Computed values

[r2SCAN+rVV10] LiF(100) surface, ligand transfer F* + SiH4 → H* + SiH3F, which hands H to a top Li atom (originally bonded to 5 F), 1.18 nm² cell (remark: the product has a lower form): zero-point correction to ΔEr, non-interacting reactants to non-interacting products = 0.03 eV
[r2SCAN meta-GGA] tantalum phosphide [I41md], isolated [100] nanowire with a diameter of 2.05 nm, made, 70 atoms per repeat, as Ta35P35: fraction of bulk bonds broken in the ideal cut (bond cutoff 3.03 Å) = 11 %, share of atoms with fewer nearest neighbours than in the bulk (ideal cut) = 33 %
[r2SCAN+rVV10] Ag adatom at a close-packed Rh(100) step (remark: this method missed its lab check on metal adatoms; the program warned about an electronic state; the slab's magnetism may be an artefact): step-foot adsorption energy, E_ads = E(slab+atom) − E(slab) − E(atom) = -3.523 eV
[r2SCAN meta-GGA] amorphous In-Zn-O with In:Zn = 2:1, In atom (bonded to 5 O; 3.69 Å from the defect) at an O vacancy (charge 0; the missing O was bonded to 1 In and 2 Zn; nearest metals Zn at 1.7 Å, In at 1.8 Å, Zn at 2.4 Å, In at 3.5 Å and In at 3.5 Å) (remark: not checked against measurements; a learned potential made the glass; includes a lasting rearrangement of the glass; with the core hole its sign may differ): In 1s XPS binding energy shift (initial-state approximation) referenced to the mean of all In sites in the defect-free film = 0.06 eV, In 1s binding energy shift in the initial-state approximation, relative to the same atom without the defect = -0.30 eV